Compound; Symmetry; Case; Theory; Remark; Result; measured
Ba2PbMoO6; #87; -; CHGNet 0.3.0+D3(BJ) (machine-learned potential); -; lowest zone-centre optic mode frequency (negative when imaginary) -29.84 cm^-1; -
FeCo3Si2; C2/m; -; MACE-MPA-0 (machine-learned potential); doubtful; formation energy -0.41 eV atom⁻¹; -
Ba6Re2N6O; #148; -0.8% biaxial strain in the (0001) plane; DFT-PBEsol; doubtful; mean density of states in a window of roughly ±0.4 eV centred on EF 0.493 states/eV per atom; -
TaTi2SiC4; #156; -; HISS; -; mean density of states in a window of roughly ±0.2 eV centred on EF 0.188 states/eV per atom; -
Cu9In2Ge; #123; -; r2SCAN+SOC; -; formation energy 0.02 eV atom⁻¹; -
MnPt5Zn4; #123; -; DFT-PBEsol; -; "mean density of states in a window of roughly ±0.2 eV centred on EF 0.294 states/eV per atom; spin polarisation of the electronic states near the Fermi level -5.97 %; max. atomic spin moment ms 3.720 μ_B; MAE (positive for easy axis) 0.239 meV atom⁻¹; magnetocrystalline anisotropy constant K (K > 0 for an easy axis) 2.720 MJ/m³; orbital magnetic moment of the most magnetic element 0.047 μ_B"; -
C4H12P10S8; #2; at 2 GPa; r2SCAN+rVV10; -; V/N 14.6 A^3/atom; -
LaY3Hf4O14; R-3m; -1% biaxial strain in the (0001) plane; DFT-HSE06; -; calculated energy band gap 5.20 eV; -
ordered Cu2Zn0.5Hg0.5GeSSe3; #8; +3% biaxial strain in the (001) plane; GAM; -; V/N 24.8 A^3/atom; -
SnF4 (tin(IV) fluoride); #15; at 2 GPa; r2SCAN+D3(BJ); -; calculated Eg^dir 4.219 eV; -
NaPbTiBiO6; #216; -; DFT-HSE06; -; calculated energy band gap 2.52 eV; -
L12 TaRh3; -; -; sX-LDA; -; calculated energy band gap 0.00 eV; -
NaCl-type mercury selenide; -; -; LDA+SOC; -; "mean density of states in a window of roughly ±0.2 eV centred on EF 0.526 states/eV per atom; mean carrier speed at the Fermi energy 6.822 10⁵ m/s"; -
LaNiRuGe2; #119; -; MACE-MPA-0 (machine-learned potential); -; compression modulus 88 GPa; -
PbCd3S4; #6; -; TM; doubtful: it relaxed to a cell whose proportions differ from the given one's by over 8%; effective mass of electrons 0.36 m₀; -
TiSe2; Pnma; -; DFT (LDA); doubtful: it includes the strain energy of another functional's geometry; formation energy -1.06 eV atom⁻¹; -
MnS (manganese sulfide); #186; on the lattice of MgS; DFT-r2SCAN; -; max. atomic spin moment ms 4.478 μ_B; unstrained MnS (wurtzite, P63mc): ordered moment 5 μB (for Mn)
B3N2As; #155; -2.25% biaxial strain in the (0001) plane; GFN1-xTB (tight binding); doubtful: it relaxed to a cell whose proportions differ from the given one's by over 8%; calculated Eg^dir 1.755 eV; -
In2TiBr2I4; #12; -; DFT-HSE06; -; formation energy -0.90 eV atom⁻¹; -
In3Ga2N2Sb3; C2; -; PET-MAD-S 1.6 (machine-learned potential); -; formation energy -0.07 eV atom⁻¹; -
double perovskite Sr2AlTaO6; Fm-3m; -2% uniaxial strain along [110]; TPSSh; -; "optical absorption threshold at 10 per micron 5.324 eV; reflectivity R(λ = 589 nm) 11.93 %; n(589 nm) 2.055; Im(ñ) at 589 nm 0.000; n(193 nm) 1.952; Im(ñ) at 193 nm 1.434"; -
21H-silicon carbide; -; +2% biaxial strain in the (0001) plane; SevenNet-0 (machine-learned potential); -; "strain energy per atom 12.06 meV atom⁻¹; average in-plane stress (tensile positive) 8.924 GPa"; -
MoIrCo; #11; -; DFT (LDA); -; calculated energy band gap 0.00 eV; -
MoReSe4; #187; -; DFT (LDA); -; magnetic moment 0.00 μ_B/atom; -